Formula  Symmetry  Case  Theory  Result
Y7Cu16MnO32  C2  -  r2SCAN+U  shear modulus of elasticity 71 GPa; modulus of elasticity in tension 186 GPa
Fe2TiO5  Cmcm  (011) surface  HSE06, as a correction to r2SCAN+U+rVV10  ionisation potential at the HSE06 level 7.13 eV; HSE06 electron affinity of the most stable surface 3.57 eV